Computed values

ScInSb$_2$Te$_6$ (space group Imm2) | optB86b-vdW (remark: doubtful: it includes the strain energy of another functional's geometry) | energy of formation -0.30 eV per atom
TiSnPtSe$_6$ (titanium tin platinum selenide) (space group P3m1) | rev-vdW-DF2 | energy of formation -0.58 eV per atom
Ir-Rh-Ni compound IrRh$_5$Ni$_3$ (space group P31m) | HSE | energy of formation -0.11 eV per atom
Ba-In-Bi compound BaInBi (space group P3m1) | rSCAN | energy of formation -0.74 eV per atom
La3YC8 (space group Immm) | vdW-DF2 (remark: doubtful: it includes the strain energy of another functional's geometry) | energy of formation -0.52 eV per atom
V-Ir-Co compound V$_6$IrCo (space group Pm-3) | r²SCAN | energy of formation -0.35 eV per atom
LiTaRuPb (space group F-43m) | RPA@r²SCAN | energy of formation -0.12 eV per atom
AgCr$_2$BiF$_8$ (silver chromium bismuth fluoride) (space group I422) | r²SCAN | energy of formation -2.43 eV per atom
Ru-Ir compound RuIr$_7$ (space group Fm-3m) | PBEsol+SOC (remark: doubtful: it includes the strain energy of another functional's geometry) | energy of formation -0.02 eV per atom
MgMnP (magnesium manganese phosphide) (space group P4/nmm) | GGA-PBEsol | energy of formation -0.56 eV per atom
Fe$_3$Ni$_3$SbAs$_2$ (space group P-62m) | SevenNet-0 (machine-learned potential) (remark: not the ground state) | energy of formation -0.05 eV per atom
YTlSnI$_6$ (yttrium thallium tin iodide) (space group P312) | PET-OMat-S (machine-learned potential) | energy of formation -1.10 eV per atom
Y-Pt-In compound Y$_2$Pt$_2$In (space group Immm) | r²SCAN+rVV10 | energy of formation -1.14 eV per atom
Ti-Co compound Ti$_5$Co (space group Cmmm) | LDA (remark: doubtful: it includes the strain energy of another functional's geometry) | energy of formation -0.12 eV per atom
BaPbBO$_3$Br (space group P3) | LDA | energy of formation -2.40 eV per atom
ScInS$_2$ (scandium indium sulfide) (space group P6$_3$/mmc) | HSE | energy of formation -1.45 eV per atom